Calculations on Ag$_{4}$Al$_{2}$Ga in Pm with r2SCAN yield an Al–neighbour distance averaged over the 12 closest atoms of 2.852 Å and a Ga–neighbour distance averaged over the 12 closest atoms of 2.859 Å.

With HSE06, we obtain for the ZrPd$_{6}$Au$_{2}$ (100) surface in C2/m (8.4 Å film) a calculated electronic band gap of 0.00 eV.

Calculations on CsNa2Li3Bi2 in P3m1 with B1WC (remark: doubtful: it includes the strain energy of another functional's geometry) yield a mixing energy relative to CsNa$_{5}$Bi$_{2}$ and CsLi$_{5}$Bi$_{2}$ in the P3m1 structure of 30.05 meV per atom.

With GW (G0W0 from r2SCAN), we obtain for Ag2CdSiS2Se2 in C2 a calculated width of the largest electronic gap close to E$_{F}$ of 1.683 eV and a calculated HOMO-LUMO energy gap ΔE$_{HL}$ of 1.683 eV.

With HSE06, we obtain for RhPdO$_{2}$ in R$\bar{3}$m a density of states within about 0.4 eV of the Fermi energy of 0.099 states/eV per atom.

With r2SCAN, we obtain for a neutral K-site vacancy ($\mathrm{V_{K}}$) (18-fold site) in K$_{3}$Au$_{3}$As$_{2}$ in R$\bar{3}$m (32-atom cell) a mean radial displacement of the defect's first coordination shell (positive outward) of -0.033 Å and a maximum host-atom displacement of 0.273 Å.

Calculations on Au$_{2}$AlGaGe$_{2}$Se$_{8}$ in C2 with r2SCAN yield a mixing energy relative to AuGaGeSe$_{4}$ and AuAlGeSe$_{4}$ in the I$\bar{4}$ structure of 0.087 meV per atom.

Calculations on Hf2Ni2GaSb in I-42d with PBEsol yield a ΔE$_{f}$ of -0.70 eV atom⁻¹.

With PET-MAD-S 1.6 (machine-learned potential), we obtain for In$_{5}$P$_{2}$As$_{3}$ in C2 a bulk modulus B$_{0}$ of 59 GPa.

With PBEsol, we obtain for the (101) surface of AgBiF4 in P4/mmm (9.8 Å film) a conduction band minimum below the vacuum level of 4.18 eV.

With r2SCAN+D3(BJ)-ATM+SOC, we obtain for the (110) surface of K3BAs2 in C2/c (19.0 Å film) a calculated smallest valence-to-conduction band gap at the same k-point of 1.818 eV.

With PBEsol+DMFT, we obtain for a neutral Al-site vacancy ($\mathrm{V_{Al}}$) in CrPt$_{2}$Al in P4/mmm (32-atom cell) a maximum long-time d-shell magnetic moment in the paramagnetic phase of 4.049 Bohr magnetons and a largest equal-time local magnetic moment of any d shell of 4.178 Bohr magnetons.